DFT results

aminated monoclinic HfO2(001), with 3.8 bridging NH2 and 3.8 bridging OH per nm², after replacing 3.8 NH2 per nm² by Br, 1.05 nm² cell; r²SCAN+rVV10 (remark: the starting surface has a lower form); mean Bader charge (added Br bonded to 1 Hf): -0.66 e; mean Br-Hf bond length (added Br bonded to 1 Hf): 2.607 Å
brookite TiO2 with 1 Al for Ti and 1 Sb for Ti in 8 formula units, minimum-energy configuration among those examined, at zero applied stress; r²SCAN+rVV10 (remark: this method missed its lab check; these methods wrongly put other TiO2 phases below rutile; the brookite cell's phonons weren't tested); energy relative to the rutile phase: 30.2 meV per formula unit
amorphous In-Zn oxide (In:Zn = 5:1), O atom (bonded to 2 In and 2 Zn; 3.38 Å from the defect) at interstitial H (charge -1; as a hydroxyl; nearest metals Zn at 2.1 Å, In at 2.5 Å, In at 2.5 Å, In at 2.6 Å and In at 3.2 Å); LAK on r²SCAN geometries (remark: such values missed their lab check; a learned potential made the glass; it may ionize in a larger cell; metals trap two of the electrons, and in HSE06 such forms are almost never as stable as charge +1); quadrupole coupling C_Q of ¹⁷O: -2.24 MHz
gas-phase dissociative ionization e⁻ + InCl2(StBu) → InCl(StBu) + Cl⁺ + 2 e⁻; B2GP-PLYP-D3(BJ)//ωB97X-D3(BJ) (remark: not checked against measurements); thermochemical threshold energy at 0 K: 16.64 eV
free-standing HfO2 slab (parent phase: polar orthorhombic Pca21, orientation: (001), cation layers: 6), polar axis c, 1×2 cell, with 2 × (OH⁻ added on the positive face and H⁺ added on the negative face), doped with 1 Zr for Hf per 52 Å² cell, dopants in the middle layers; r²SCAN+rVV10 (remark: not checked against measurements); mean effective coordination number of Zr: 6.7; mean bond length of Zr: 2.146 Å; mean Bader charge of Zr: 2.68 e; mean change in the bond vectors far from the dopants: 0.00 Å
argutite (GeO2), substitutional tungsten impurity at the germanium site, charge +2, atom: O with 1 W at 1.90 Å and 2 Ge at 1.95 to 1.98 Å, 1.9 Å from the defect; r²SCAN ΔSCF (remark: such values missed their lab check); core-level O 1s binding-energy shift (relative to the perfect crystal): 1.05 eV; initial-state part of the O 1s shift (relative to the perfect crystal): 1.50 eV; final-state (screening) part of the O 1s shift (relative to the perfect crystal): -0.45 eV
α-cristobalite SiO2(101) with 4.9 Si-CH3 per nm², etch step (*O)3Si(CH3) + H2O(g) → (*O)3Si(OH) + CH4(g) (H2O replacing CH3), simulation cell of 1.63 nm²; transition-state theory on rev-vdW-DF2//r²SCAN+rVV10 (remark: r2SCAN+rVV10 missed its lab check on barriers); log10 of the rate of crossing the barrier in s⁻¹ (from the gas at 1 Torr, per free site, 25 °C): -29.7; log10 of the rate of crossing the barrier in s⁻¹ (from the gas at 1 Torr, per free site, 250 °C): -16.2; log10 of the rate of crossing the barrier in s⁻¹ (from the gas at 1 Torr, per free site, 600 °C): -8.9; log10 of the rate constant of crossing the barrier in s⁻¹ (from the adsorbed state, 25 °C): -24.2; log10 of the rate constant of crossing the barrier in s⁻¹ (from the adsorbed state, 250 °C): -8.9; log10 of the rate constant of crossing the barrier in s⁻¹ (from the adsorbed state, 600 °C): -0.7
clean Ru(0001) surface, surface Ru atom (bonded to 9 Ru, and to N of the adsorbate; 0.1 Å above the adsorbate-free surface's top heavy atom) beside intact adsorbed NF3, θ = 0.99 nm⁻²; r²SCAN ΔSCF on r²SCAN+rVV10 geometries (remark: its lab check passed, but had no case like this; at best metastable, as a reacted form is lower); core-level Ru 3d5/2 binding energy (from the Fermi level, calibrated to one measured line): 279.81 eV; core-level Ru 3d5/2 binding-energy shift (relative to the substrate's own line): -0.18 eV; initial-state part of the Ru 3d5/2 shift (relative to the substrate's own line): -0.22 eV; final-state (screening) part of the Ru 3d5/2 shift (relative to the substrate's own line): 0.04 eV
SiF2CH3 adsorbate on the silicon-terminated (111) face of TiSi2 in the C54 structure; rev-vdW-DF2; net Bader charge on the adsorbate: -0.32 e; work function change on adsorption (one adsorbate per 1.36 nm²): 0.27 eV; highest harmonic wavenumber of the adsorbate: 3024 cm-1
overlayer of CH3 on Si-terminated MnP-type RhSi(011) (axes b < a < c), in-plane cell area 1.58 nm²; rev-vdW-DF2; work function (5.1 per nm²): 4.46 eV; mean Bader charge per adsorbate (5.1 per nm²): -0.64 e; work function (6.3 per nm²): 4.41 eV; mean Bader charge per adsorbate (6.3 per nm²): -0.55 e; work function (7.6 per nm²): 4.35 eV; mean Bader charge per adsorbate (7.6 per nm²): -0.49 e
a-HfO2/a-Al2O3 stack, mean line of the regular O atoms inside the amorphous HfO2 in a stack; PBEsol on HSE06 geometries (remark: one small model of the interface); standard deviation over atoms of the initial-state O 1s shift: 0.29 eV
a-In–Ga–Zn–O with cation ratio In:Ga:Zn = 1:3:2, Zn atom (bonded to 4 O; to 5 O without the defect; 3.99 Å from the defect) at an O vacancy (charge 0; the missing O was bonded to 2 In and 1 Ga; nearest metals Ga at 1.6 Å, In at 1.7 Å, In at 2.2 Å, Zn at 2.7 Å and Ga at 2.7 Å); r²SCAN (remark: not checked against measurements; a learned potential made the glass; with the core hole its sign may differ); initial-state Zn 1s binding-energy shift (relative to its element's mean in the defect-free film): -0.49 eV; initial-state Zn 1s binding-energy shift (relative to the same atom without the defect): 0.15 eV
gas-phase dissociative ionization e⁻ + SiPh → Si⁺ + Ph + 2 e⁻; CCSD(T)//ωB97X-D3(BJ) (remark: not checked against measurements); thermochemical threshold energy at 0 K: 11.65 eV
dissociative (e,2e) reaction of gas-phase CFCl leading to neutral CF and the Cl⁺ ion; CCSD(T)//ωB97X-D3(BJ); thermochemical threshold energy at 0 K: 16.27 eV
gaseous Ru(CO)2(N2)⁻, doublet, anion of: dicarbonyl(dinitrogen)ruthenium; ωB97X-D3(BJ); zero-point energy: 0.628 eV; lowest harmonic wavenumber: 48 cm-1; highest harmonic wavenumber: 2132 cm-1
interstitial H in amorphous Ga-Zn oxide (Ga:Zn = 1:1), charge -1, with H bonded to Zn at 1.59 Å, Zn at 1.79 Å, and 2.40 Å from the nearest O; r²SCAN (remark: a learned potential made the glass; this method's wavenumbers just missed their lab check); highest harmonic wavenumber of H: 1700 cm-1; Bader charge of H: -0.40 e
C(CH2CH3)CH2CH2CH2CH2CH ring adsorbed on Mo(111); rev-vdW-DF2; zero-point energy change on adsorption: -0.11 eV; net Bader charge on the adsorbate: -0.77 e; work function change on adsorption (one adsorbate per 1.2 nm²): -0.85 eV; highest harmonic wavenumber of the adsorbate: 3005 cm-1
amorphous Si3N4 with NH2 and NH surface densities of 4.3 and 4.3 nm⁻², etch step (*N)2SiF2 + HF(g) → (*N)SiF3 + *NH (HF breaking the Si-N back bond, with a neighbouring group of the surface as the proton's relay; once the site has reacted with 1 HF), at the silicon atom that originally has 1.59 and 1.61 Å Si-F bonds and 1.73 and 1.75 Å Si-N bonds, losing the 1.73 Å bond, 1.16 nm² per cell; transition-state theory on HSE06-D3(BJ)//r²SCAN+rVV10 (remark: r2SCAN+rVV10 missed its lab check on barriers; its edge-sharing tetrahedra may be unusually reactive; one patch of a glass that a learned potential made; one site of one small amorphous model; the surface is metastable, as it has a lower form); log10 of the rate of crossing the barrier in s⁻¹ (from the gas at 1 Torr, per free site, 25 °C): -21.5; log10 of the rate of crossing the barrier in s⁻¹ (from the gas at 1 Torr, per free site, 250 °C): -11.4; log10 of the rate of crossing the barrier in s⁻¹ (from the gas at 1 Torr, per free site, 600 °C): -6.1; log10 of the rate constant of crossing the barrier in s⁻¹ (from the adsorbed state, 25 °C): -21.0; log10 of the rate constant of crossing the barrier in s⁻¹ (from the adsorbed state, 250 °C): -6.9; log10 of the rate constant of crossing the barrier in s⁻¹ (from the adsorbed state, 600 °C): 0.6
gas-phase reaction SiH3(OMe) → SiH4 + HCHO; ωB97M(2)//PBE0-D3(BJ) (remark: not checked against measurements); reaction enthalpy at 298 K: 166.9 kJ/mol
gaseous RhHF2⁺, quartet, cation of: difluorohydridorhodium; ωB97X-D3(BJ); Rh-H distance: 1.528 Å; Rh-F distance (center to ligand): 1.781 Å; F-Rh-F angle: 175 degrees; smallest F-Rh-H angle: 92 degrees; largest F-Rh-H angle: 93 degrees
Si-substituted SnO2 (P42/mnm, Sn-site dopant fraction x = 4.17%, N_Si = 1.1×10²¹ cm⁻³), periodically repeated neutral dopants, lattice constants fixed at the undoped r2SCAN values, no SOC; LAK on r²SCAN geometries (remark: not checked against measurements); calculated band gap of the undoped host: 2.197 eV; calculated gap between the doped cell's filled and empty bands (at the sampled k-points): 1.977 eV
Pb2Bi2Te5 (P-3m1, no. 164), after r2SCAN structural relaxation; LAK + Boltzmann transport with a constant relaxation time (remark: the same calculation in r2SCAN missed its lab check on Hall coefficients for a constant mean free path; without dispersion, so weakly bound layers or chains may lie too far apart; its Fermi surface is small, so slight doping could change this greatly; it has a gap, or nearly one, in some functional, so may be no metal; so anisotropic that a polycrystal's value can lie far from the mean); ordinary weak-field Hall coefficient at 295 K (negative if electron-like) (field along a): 391 ×10⁻¹⁰ m³/C; ordinary weak-field Hall coefficient at 295 K (negative if electron-like) (field along c): 200 ×10⁻¹⁰ m³/C; ordinary weak-field Hall coefficient at 295 K (negative if electron-like) (averaged over directions): 328 ×10⁻¹⁰ m³/C
a-In–Ga–Zn–O with cation ratio In:Ga:Zn = 2:1:1, Ga atom (bonded to 5 O; to 4 O without the defect; 3.85 Å from the defect) at interstitial H (charge +1; as a hydroxyl; nearest metals Ga at 2.3 Å, In at 2.4 Å, Ga at 2.5 Å, Ga at 2.8 Å and In at 3.0 Å); LAK on r²SCAN geometries (remark: such values missed their lab check; a learned potential made the glass); quadrupole coupling C_Q of ⁷¹Ga: -28.5 MHz
hydroxylated wurtzite ZnO(0001), with 5.6 bridging OH per nm², C atom (in C2H5S; bonded to 2 H, C and S) of reacted EtSH (split into C2H5S (on Zn) and H (on O)), coverage 0.92 per nm²; HSE06 ΔSCF on r²SCAN+rVV10 geometries (remark: its lab check passed, but had no case like this; the slab has an unscreened polarization field; the slab's own field lowers the top's lines by roughly 0.2 eV against the substrate's; other products may be lower); core-level C 1s binding energy (from the vacuum level of the adsorbate-free surface, calibrated to one measured line): 288.90 eV
NO/Co(0001) adsorption system; RPBE//rev-vdW-DF2 (remark: the same calculation in rev-vdW-DF2 missed its lab check on binding energies); harmonic free energy of adsorption at 10 Pa (200 °C): -0.68 eV; harmonic free energy of adsorption at 10 Pa (300 °C): -0.44 eV; harmonic free energy of adsorption at 10 Pa (400 °C): -0.19 eV
Nb (Im-3m), free-standing 1.73 nm diameter [111] nanowire, 37 atoms per repeat, 300 K, current along the wire, by projection on atomic spheres; r²SCAN (remark: magnetic here, unlike the bulk, perhaps spuriously; functionals differ widely on its moments; its moments gain little, and may vanish with more k-points; another spin state competes; the k-mesh may miscount a channel); share of the ballistic conductance (on the undercoordinated atoms): 52.0 %
non-crystalline Ga-Zn oxide of metal composition Ga:Zn = 1:5, Zn atom (bonded to 4 O; 2.81 Å from the defect) at an O vacancy (charge 0; the missing O was bonded to 4 Zn; nearest metals Zn at 1.5 Å, Zn at 1.7 Å, Zn at 2.0 Å, Zn at 2.1 Å and Zn at 2.8 Å); HSE06 on r²SCAN geometries (remark: such values missed their lab check; a learned potential made the glass); quadrupole coupling C_Q of ⁶⁷Zn: -17.1 MHz
LuI3⁺ → I⁺ + LuI2 in the gas phase; ωB97M-V//ωB97X-D3(BJ) (remark: not checked against measurements; includes a large, rough spin-orbit shift); dissociation energy at 0 K: 4.85 eV
a-In–Ga–Zn–O with cation ratio In:Ga:Zn = 3:1:2, In atom (neighbours O at 2.15, 2.16, 2.20, 2.26 and 2.27 Å; H at 1.78 Å; nearest metal Ga at 3.13 Å; 1.78 Å from the defect) at interstitial H (charge -1; as H on metal; nearest metals In at 1.8 Å, Zn at 1.8 Å, In at 2.8 Å, Zn at 2.8 Å and Zn at 3.0 Å); LAK ΔSCF on r²SCAN geometries (remark: not checked against measurements; a learned potential made the glass; usually not the lowest form at this charge; includes a lasting rearrangement of the glass; without the cell's charged background, about 0.2 eV higher per unit of positive charge); core-level In 3d binding-energy shift (relative to its element's mean in the defect-free film): -0.20 eV
rutile SnO2 (P42/mnm), Fe on Sn's site, charge +1, spin 3/2, about D2h symmetry, nucleus: Sn with 6 O at 2.04 to 2.12 Å, 3.17 Å from the atom with the most spin, mean of 2 alike; PBEsol on HSE06 geometries (remark: the ground state is unsure); net spin on the atom (in its Voronoi cell): 0.009 electrons
4H polytype of SiC (P6₃mc) in which arsenic occupies 0.781% of the carbon sites (3.8×10²⁰ dopants per cm³), ordered neutral h-site dopants, 4 Si neighbors, undoped-host lattice (r2SCAN), site sym. 3m, w/o SOC; TASK on r²SCAN geometries (remark: not checked against measurements; another form is close in energy, and other methods may prefer it); shift on doping of the lowest level into which the conduction band edge splits: -0.197 eV; spectral weight of the lowest level into which the conduction band edge splits: 27 %; shift on doping of the second-lowest level into which the conduction band edge splits: -0.011 eV; spectral weight of the second-lowest level into which the conduction band edge splits: 66 %
GaN, gallium-on-nitrogen antisite defect, charge +1, spin 3/2, about C3v symmetry, nucleus: Ga with 4 Ga at 2.33 to 2.34 Å, part of the defect and with the most spin; DD-PBE0 on HSE06 geometries (remark: the isotropic part lacks core polarization); isotropic ⁶⁹Ga hyperfine coupling a: -121 MHz; axial ⁶⁹Ga hyperfine coupling b (A∥ = a + 2b): 0.13 MHz